Computed values

Within r²SCAN+U, Bi6FeTi4O18 [Fmm2] is found to have a nearest neighbours (Ti–O) of 1.77 Å, a nearest neighbours (Fe–O) of 1.93 Å and a nearest neighbours (Bi–O) of 2.12 Å.

Within r²SCAN+U+rVV10, RbCoSbCl₆ [#149] is found to have a nearest neighbours (Co–Cl) of 2.46 Å, a nearest neighbours (Sb–Cl) of 2.66 Å and a nearest neighbours (Rb–Cl) of 3.23 Å.

Within DFT-r2SCAN, Zr₄Rh [#87] is found to have a nearest neighbours (Zr–Rh) of 2.85 Å.

Within r²SCAN+rVV10, RbBi₂ [#227] is found to have a nearest neighbours (Bi–Bi) of 3.38 Å and a nearest neighbours (Rb–Bi) of 3.96 Å.